Simulation summary

With rev-vdW-DF2, we obtain for AlH3(ads) on Ni2Al3(10-11) with Al termination a shortest bond from adsorbate Al to surface Al of 2.58 Å, a shortest bond from adsorbate Al to surface Ni of 2.84 Å, a shortest bond from adsorbate H to surface Al of 1.71 Å and a longest Al-H bond length within the adsorbate of 1.86 Å.
Calculations on AlCl on aluminum-terminated D0₂₃-structured ZrAl3(110) with rev-vdW-DF2 (remark: some starts fell apart, so it may be short-lived) yield a shortest bond from adsorbate Al to surface Al of 2.55 Å and a Al-Cl bond length within the adsorbate of 2.14 Å.